Calculated properties

(Y, Li) co-doped rutile TiO₂ (1 Ti-site Y and 1 interstitial Li in 16 f.u.), lowest arrangement found, stress-free, space group P1, the ideal rutile cell's axes a ≤ b
functional: GGA-PBEsol
remark: not checked against measurements; the rutile cell can't hold a distortion that may lower it; undoped rutile TiO2 comes out much too soft; includes local shifts around the defects
average a-axis polar displacement of titanium atoms: 0.014 Å
mean polar displacement Δ_Ti along b: 0.022 Å
mean Ti polar displacement ⟨uc⟩: 0.010 Å
formal-charge ionic polarization: 5.2 μC cm⁻²

CoCl2(10-14) with one added CoCl2 unit, reaction Co* + Cl* + HI(g) → CoI* + HCl(g) at the added Co atom (originally bonded to 4 Cl), 1.49 nm² cell
functional: RPBE//r2SCAN+rVV10
remark: not checked against measurements; its electronic state is in doubt
reaction energy ΔE for taking up the ligand: -0.24 eV

Ga-Zn-O in the amorphous phase (Ga:Zn at. ratio 1:1), O atom (bonded to 2 Ga and 1 Zn; 3.81 Å from the defect) at interstitial H (charge -1; as a hydroxyl; nearest metals Zn at 2.4 Å, Zn at 2.5 Å, Ga at 2.6 Å, Ga at 2.7 Å and Zn at 2.7 Å)
functional: r²SCAN
remark: such values missed their lab check; a learned potential made the glass; metals trap two of the electrons; includes a lasting rearrangement of the glass
¹⁷O C_Q: 5.37 MHz
quadrupole asymmetry parameter η: 0.26

initially bare TiN(100), after 5.6 exchanges per nm² of N for O, one impact of a neutral 25 eV Ar atom, incident along the normal, on a line that passes 1.02 Å from O at the top and 1.35 Å from Ti 0.2 Å below the top, slab at 0 K, depths below the host's highest atom, negative above it
functional: r2SCAN molecular dynamics
remark: one trajectory, not a mean
projectile kinetic energy Ek at time 38.5 fs: 2.54 eV
projectile kinetic energy Ek at time 75.9 fs: 0.47 eV
projectile kinetic energy Ek at time 126.4 fs: 2.91 eV
projectile kinetic energy Ek at time 157.3 fs: 3.96 eV
projectile kinetic energy Ek at time 171.3 fs: 4.10 eV
projectile kinetic energy Ek at time 199.4 fs: 4.13 eV

non-crystalline Si₂N₂O, reaction Si-N + H2S → Si-SH + H-N of one molecule with one Si-N bond, at one 1.87 Å bond picked for a low transition state and for a low product, with the attacked Si bonded to 1 O and 3 N, and the leaving N to 3 Si at angles of 89° and 153° to the bond
functional: transition-state theory on r2SCAN+rVV10
remark: not checked against measurements; a learned potential made the glass; may be several orders of magnitude too high; a higher saddle may lie on the way; no tunnelling or back reaction
common logarithm of the rate constant in s⁻¹ at T = 25 °C, given a molecule neighboring the bond: -4.8
log10 per-bond rate (s⁻¹, equilibrated with 1 bar of gas, 25 °C): -21.0

SiH₂CH₃ on Si-terminated Mo₃Si(110) with 8.9 Cl atoms per nm² preadsorbed, 1.35 nm² cell
functional: rev-vdW-DF2
remark: the layer rearranges into a higher form than its reference, and a lower one may exist
nearest-neighbour distance from adsorbate Si to surface Si: 2.32 Å
shortest adsorbate-to-substrate Si–Mo bond distance: 2.90 Å
shortest adsorbate-to-substrate H–Mo bond distance: 1.91 Å
max. C-H bond length (adsorbate): 1.10 Å
d(C–Si) in the adsorbate: 1.86 Å
max. Si-H bond length (adsorbate): 1.60 Å

the reactant complex of the gas-phase protolysis RhCl3 + HN(CH3)2 → Rh(N(CH3)2)Cl2 + HCl, singlet
functional: PW6B95-D3(BJ)//ωB97X-D3(BJ)
remark: not checked against measurements; a ground state's spin is unsure
ΔH(298 K) relative to separated reactants: -174.5 kJ mol⁻¹

(0001) LaF₃ surface, ligand transfer F* + HCl → Cl* + HF, which hands Cl to a top La atom (originally bonded to 9 F), 1.33 nm² cell
functional: RPBE//r2SCAN+rVV10
remark: r2SCAN+rVV10 missed its lab check on barriers; a more strongly bound state lies off this path
overall energy barrier, desorption included (largest energy rise from any state to any later state): 0.26 eV

aqueous conversion of [Ru(C6H4O2)3]³⁻ (octahedral, doublet, ligand bound by 6 phenolic O) to [Ru(C6H4O2)2(C6H5O2)(OH)]³⁻ (octahedral, doublet, ligand bound by 5 phenolic O, protonated at phenolic O), balanced by liquid water; ligand, in any protonation state: catecholate
functional: ωB97M-V/SMD//B3LYP-D4 with no outer waters
remark: not checked against measurements
standard Gibbs energy change at 25 °C: 13.3 kJ mol⁻¹

WC (tungsten carbide) (P6̄m2), molybdenum atoms randomly occupying tungsten lattice sites, 2.9 per 100 lattice sites, or 6% of the W sites
functional: GGA-PBEsol
ρ: 15.4 g/cc
volumetric strain with respect to the ideal crystal with an equal number of sites (error bar of at least 0.5 percentage points): -0.1 %

non-crystalline InGaZnO₄, reaction Zn-O + NH3 → Zn-NH2 + H-O of one molecule with one Zn-O bond, at one 1.97 Å bond picked as typical, with the attacked Zn bonded to 5 O, and the leaving O to 1 Ga, 1 Zn and 1 In at angles of 99° and 126° to the bond
functional: PBE0-D3(BJ) on r2SCAN+rVV10 geometries
remark: the same calculation in r2SCAN+rVV10 missed its lab check on reaction energies; a learned potential made the glass; other bonds change too; the search is unsure in glasses with a metal; the attacked bond doesn't fully break
ΔrE relative to the infinitely separated molecule and glass, negative if exoergic: 1.37 eV

Cl substituting for Si at the coincidence interface of C54 TiSi₂(001) with N-terminated wurtzite AlN(0001̄), one solute atom per 0.79 nm², matched at 4:9 surface cells, rotated by 0.1°, AlN strained by 2.5% and 1.9%, with a the shortest axis and c the longest
functional: GGA-PBEsol
remark: the same calculation in r2SCAN missed its lab check; an idealized interface, with no sites tried inside the AlN; may depend strongly on the coverage; the conductor would break within itself first; the fracture surfaces are metastable
Rice-Wang embrittlement energy per solute atom, signed negative for embrittlers and positive for cohesion enhancers, solute ending up on the TiSi₂ fracture surface: -2.83 eV

slab of hexagonal wurtzite Al₀.₆₇Sc₀.₃₃N(0001) in contact on both sides with the (0001) surface of short-circuited ruthenium electrodes, 8 cation planes thick, ordered alloy with zigzag chains of the rarer cation, hcp Ru strained to fit the film, abrupt single-domain model, polarized from bottom to top, with one N moved from the film's outermost layer into the electrode at the top interface, one per 83 Å², neutral cell, planes counted from the interface that the polarization points away from
functional: r2SCAN+rVV10
remark: not checked against measurements
defect-induced Δ(E_band − EF) in cation plane 7: -0.27 eV
defect-induced Δ(E_band − EF) in cation plane 8: -0.27 eV

hexagonal lanthanum oxide, point defect Sc_La, charge -1, spin 1/2, about Cs symmetry, nucleus: La with 7 O at 2.39 to 2.84 Å, 3.75 Å from the atom with the most spin, mean of 2 alike
functional: HSE
remark: hardly checked against measurements for such a metal; the cell is far too small for this state; the orbital term is left out, and may be large; the isotropic part lacks core polarization
lanthanum-139 principal hyperfine constant closest to zero: -5.08 MHz
intermediate-magnitude principal value of the HFC tensor A(¹³⁹La): -6.32 MHz
largest-magnitude principal value of the HFC tensor A(¹³⁹La): 12.5 MHz

gaseous PhNO2, name: nitrobenzene
functional: binary-encounter-Bethe (BEB) theory on G0W0 levels//ωB97X-D3(BJ)
remark: not checked against measurements
total ionization cross section at an incident electron energy of 12 eV: 0.576 Å²
total ionization cross section at an incident electron energy of 15 eV: 2.16 Å²
total ionization cross section at an incident electron energy of 20 eV: 5.48 Å²
total ionization cross section at an incident electron energy of 30 eV: 11.0 Å²
total ionization cross section at an incident electron energy of 50 eV: 16.0 Å²
total ionization cross section at an incident electron energy of 70 eV: 17.4 Å²

gas-phase reaction MoO2Br2 + SiF(OSiH3)3 → MoO(OSi(OSiH3)3)Br2F, second reactant: a molecular model of a fluoride; surface modeled: silica
functional: ωB97M-V//ωB97X-D3(BJ)
remark: not checked against measurements
ΔrH(298 K): -6.9 kJ mol⁻¹
Gibbs free energy of reaction at 100 °C and 1 bar: 68.6 kJ mol⁻¹
Gibbs free energy of reaction at 200 °C and 1 bar: 89.0 kJ mol⁻¹
Gibbs free energy of reaction at 300 °C and 1 bar: 109.3 kJ mol⁻¹
Gibbs free energy of reaction at 400 °C and 1 bar: 129.3 kJ mol⁻¹

substitutional Ga on the As site near the interface of Al₂O₃ on cation-terminated In₀.₅Ga₀.₅As(001), 8.0 Å into the In0.5Ga0.5As from interface 1, the upper cation-terminated (001) face of In0.5Ga0.5As against Al2O3, at a site bonded to 2 Ga + 2 In
functional: HSE
remark: one site in one model; one charge is only metastable; this method missed its lab check
vertical transition level relative to the valence band maximum of In₀.₅Ga₀.₅As, q = -1 → -2: 1.03 eV
Franck-Condon shift in the final state of the -1 → -2 charge transition: 0.25 eV
vertical transition level relative to the valence band maximum of In₀.₅Ga₀.₅As, q = -2 → -1: 0.55 eV
Franck-Condon shift in the final state of the -2 → -1 charge transition: 0.23 eV
mass-weighted displacement ΔQ between charge states -1 and -2: 3.9 amu^½ Å

wurtzite beryllium oxide, point defect Feᵢ
functional: r2SCAN with HSE06 band edges
remark: a lower state may be missing; less sure for a partly filled d or f shell; an unsure finite-size correction; the carriers may be the host's own; a charge may not be stable; the host's gap may be too narrow; the guest may have taken a host atom's site
transition level ε(4+/3+) measured from the VBM: 0.31 eV
transition level ε(4+/3+) measured down from the CBM: 9.25 eV

unmodified GaN (101̄0) surface, ordered monolayer of the carboxylic acid C3H6O2 (R-COOH → RCOO* + H*, R = ethyl, H* on a surface anion), 2.43 molecules per nm², 2 per cell
functional: r2SCAN+rVV10 on rev-vdW-DF2 geometries
remark: not checked against measurements
reaction energy per molecule relative to the uncoated surface and gas-phase molecules (negative = favorable): -3.84 eV

β-Ga2O3 (C2/m) with Pb on 8.33% of the Ga sites (3.2×10²¹ cm⁻³), periodic array of neutral dopants, site beside 6 O, at the undoped r2SCAN lattice, site symmetry m, no spin-orbit coupling
functional: HSE06 on r2SCAN geometries
remark: not checked against measurements; one dopant per cell can't show mixed charge states
ratio of free-carrier concentration in the host bands to dopant concentration: 0.00

diamond (Fd-3m) with As on 1.56% of the C sites (2.8×10²¹ cm⁻³), periodic array of neutral dopants, at the undoped r2SCAN lattice, no spin-orbit coupling
functional: r²SCAN
remark: the same calculation in HSE06 missed its lab check; the Fermi level is uncertain
Fermi level relative to the valence band maximum: 4.524 eV

Si₂Cl₆* → SiCl₂SiCl₃* + Cl* on F-precovered, Si-terminated TaSi₂(101̄2) (15.7 F/nm²), 1.53 nm² cell
functional: optB88-vdW//rev-vdW-DF2
remark: the same calculation in rev-vdW-DF2 missed its lab check on clean surfaces' barriers; the layer has a lower arrangement that the search missed; the barrier may be far too high, as the path may not begin at the reactant's lowest pose; the surface itself rearranges; counts from the reactant's rearranged layer; the top may be too high, as its layer is in a higher form than the reactant's; the search may have missed a lower arrangement of the layer; may include a further rebuilding of the surface; no saddle was found on the path
energy of the highest point on the proposed path relative to the gas-phase reactant: 1.62 eV
change in peak energy of the proposed reaction pathway from the clean surface, both referenced to the gas phase: 1.93 eV

bare bixbyite In2O3(111), band of the symmetric Mo-O stretch of O bonded to In and Mo (one mode per cell) at the reacting site after the step MoO2Cl2 → MoO2Cl* + Cl*, 1.8 nm² cell
functional: GGA-PBEsol
remark: not checked against measurements; other bonds also changed, which the equation doesn't show; the product may have lower forms
infrared band strength per cell for out-of-plane polarisation: 92 km/mol

amorphous multicomponent oxide with In, Ga and Zn cations in a mole ratio of 3:1:2, Zn atom (neighbours O at 2.00, 2.06, 2.08, 2.15 and 2.15 Å; nearest metal Zn at 3.04 Å; 2.56 Å from the defect) at interstitial H (charge +1; as a hydroxyl; nearest metals In at 2.4 Å, In at 2.4 Å, Ga at 2.4 Å, Zn at 2.6 Å and Zn at 3.2 Å)
functional: r2SCAN ΔSCF
remark: not checked against measurements; a learned potential made the glass; without the cell's charged background, about 0.2 eV higher per unit of positive charge
ΔEB(Zn 2p) with respect to the pristine-film Zn average: 0.21 eV